First-principles data

* Ba1 Li2 O4 Si1 (I-42m), (100) in-plane biaxial strain of -1%: evGW@r²SCAN onset of strong absorption (10 per μm) 8.986 eV, reflectance at 589 nm 5.990 %, refractive index at 589 nm 1.648, extinction coefficient at 589 nm 0.000, refractive index at 193 nm 1.786, extinction coefficient at 193 nm 0.000